First-principles data

- Cu3TaS3Te (R3m), +3.38% shear strain between [0001] and [1-100]: TM calculated smallest direct gap 1.895 eV